Calculated properties

According to PBEsol, orthorhombic CTi2Zr [Cmmm] has an enthalpy of formation of -0.5 eV/atom. According to EAM (force field), rhombohedral AgCoCu5 [R3m] has an average volume per atom of 13 Å3/atom. According to OFR2, orthorhombic Fe3Ga3Mn2 [Pmmm] has a computed bandgap energy of 0.0 eV. At the GAM level, triclinic Al12CoNi [P-1] shows a DOS near E_F (about ±0.4 eV) of 0.396 states/eV per atom. At the r2SCAN level, tetragonal CsNa2O4V [I-42m] shows an average volume per atom of 17 Å3/atom. According to PBEsol, trigonal HgSeSi [P3m1] (remark: doubtful) has a D_calc of 7.968 g/cm³ and a c lattice constant of 5.498 Å. According to PBEsol, tetragonal MnPSr [P4/nmm] (at 4.5 GPa) has a S-wave velocity of the polycrystalline material of 2.755 km/s and a θ_D from elastic constants of 338.3 K. According to LDA, rhombohedral Sb4Te3 [R-3m] (-2.25% biaxial strain parallel to (0001), zero out-of-plane strain) has a computed bandgap energy of 0.0 eV. At the r2SCAN level, Ni2Pd4Co3In3 [P3m1] shows a D_calc of 9.972 g/cm³, an average nearest-neighbor distance of 2.589 Å, a cell length a of 4.370 Å, a c lattice constant of 10.72 Å and a mean distance between the Co site and its first-shell neighbors of 2.797 Å. According to HSE06, Hf4Ru5In [P4/mmm] has a DOS near E_F (about ±0.2 eV) of 0.175 states/eV per atom, a polycrystalline shear modulus in the Voigt-Reuss-Hill approximation of 113.3 GPa, a Young's modulus E in the Hill approximation of 287.4 GPa, a C11 of 401.4 GPa, a C12 of 117.5 GPa and a C13 of 111.8 GPa. According to HSE06, orthorhombic Ag5Pt3 [Cmmm] has a computed bandgap energy of 0.0 eV. At the r2SCAN level, monoclinic MoNb4Ta2 [C2/m] shows an average volume per atom of 18 Å3/atom.